## interstitial F at the coincidence interface of B20 CoSi(001) with Ti(0001), one solute atom per 1.15 nm², matched at 6:15 surface cells, rotated by 0°, Ti strained by 3.4% and -0.5%
r2SCAN results
remark: not checked against measurements; an idealized interface, with no sites tried inside the Ti; the partner has distorted; r2SCAN probably overstates its magnetism; a lower, rearranged form isn't counted; may not be fully relaxed; the host has moments that may be an artifact; the interface was relaxed in a higher electronic state; the conductor would break within itself first
E_seg^FS, interstitial solute from bulk CoSi to the CoSi fracture surface (negative = bound): -6.45 eV